{"formula": "Si3GeSn2", "sg": "P3m1", "case": "-1.5% biaxial strain in the (0001) plane", "xc": "GFN1-xTB (tight binding)", "volume [Å³/atom]": 25.3}
{"formula": "C2 Ta1 Ti1 V1", "sg": "No. 5", "xc": "vdW-DF-cx", "volume [Å³/atom]": 11.9}
{"formula": "Heusler Zr₂TiAl", "xc": "PET-OMat-S (machine-learned potential)", "volume [Å³/atom]": 19.9}
{"formula": "Hg1 W8", "sg": "No. 139", "xc": "HISS", "volume [Å³/atom]": 16.2}